Simulation summary

- AlY3 (space group Pm-3m, #221), (111) facet, 10.9 Å thick film: HSE06 (remark: doubtful: it includes the strain energy of another functional's geometry) surface energy 1.02 J/m2
- In3RuY2 (space group P63/mmc, #194), (10-10) facet, 10.0 Å thick film: HSE06 (remark: doubtful: it includes the strain energy of another functional's geometry) surface energy 1.07 J/m2
- EuH2 (space group Pnma), (001) surface, 13.8 Å film: r²SCAN (remark: doubtful: it includes the strain energy of another functional's geometry) surface energy 0.83 J/m2
- Zr4RhGa (space group I422), (100) surface, 6.6 Å film: HSE06 (remark: doubtful: it includes the strain energy of another functional's geometry) surface energy 1.85 J/m2
- Tl2MnSnCl6 (space group R-3), (11-20) surface, 11.1 Å film: PBEsol (remark: not the ground state) surface energy 0.12 J/m2
- tantalum monoboride (space group Cmcm, #63), (100) facet, 8.2 Å thick film: PET-OMat-S (machine-learned potential) surface energy 3.84 J/m2
- GaMo2C MAX phase, (10-10) facet, 10.5 Å thick film: PBEsol surface energy 2.88 J/m2
- Mg2Pd3Zn (space group P4/mmm), (110) surface, 8.4 Å film: r²SCAN-L (remark: doubtful: it includes the strain energy of another functional's geometry) surface energy 1.20 J/m2